RbGaS2 [C2/c] by r²SCAN+rVV10 => ΔE$_f$ -1.26 eV atom⁻¹
Cs2 Se3 Si1 [C2/m] by r²SCAN+rVV10 => ΔE$_f$ -1.19 eV atom⁻¹
Au1 F2 In1 O2 [P2/m] by optB86b-vdW => ΔE$_f$ -1.40 eV atom⁻¹
Nb1 O10 V3 [P2$_1$] by DFT (r2SCAN) => ΔE$_f$ -2.57 eV atom⁻¹
Al1 Ge2 Na1 P4 [Pc] by DFT (r2SCAN) => ΔE$_f$ -0.23 eV atom⁻¹
O5 Sb1 V1 [P2$_1$2$_1$2$_1$] by DFT (r2SCAN) => ΔE$_f$ -1.98 eV atom⁻¹
Li1 N16 Si8 Ti1 W3 [R3m] by DFT (r2SCAN) => ΔE$_f$ -1.14 eV atom⁻¹
Ga5 Li1 Na1 Ni3 [P4/nmm] by r²SCAN+rVV10 => ΔE$_f$ -0.29 eV atom⁻¹
NbPtSn [F-43m] by DFT (r2SCAN) => ΔE$_f$ -0.42 eV atom⁻¹
N6 O2 Si9 [P2$_1$] by DFT (r2SCAN) => ΔE$_f$ -1.28 eV atom⁻¹
Mg63 N48 Si1 Zn8 [P3] by DFT (r2SCAN) => ΔE$_f$ -0.78 eV atom⁻¹
Al2 Cu1 Li1 S4 [Pc] by r²SCANh => ΔE$_f$ -1.26 eV atom⁻¹